baddeleyite-type HfO$_2$, defect pair of substitutional N on the O site and an O monovacancy, at O sites with 4 Hf neighbors (average 2.20 Å) and 4 Hf neighbors (average 2.20 Å), spin moment 1 μB in the 0 charge state and 0 μB in the -1 charge state, with the 0 charge state in a metastable structure by HISS (remark: such barriers missed their lab check, and real ones can be far lower) -> height of the crossing point above the initial-state minimum in the configuration coordinate diagram, electron capture at q = 0 0.23 eV, Marcus barrier for conduction-band electron capture by the 0 charge state 0.21 eV
diffusion of the Si vacancy along the coincidence interface of Si-terminated CoSi2(111) with bcc Ta(110), near-coincidence match 5:8, rotated through 24.7°, Ta layer strained in plane by 0.5% and -1.5% by r2SCAN (remark: this method missed its lab check; an idealized interface) -> migration barrier in the easiest direction minus the bulk's, plus the segregation energy -1.10 eV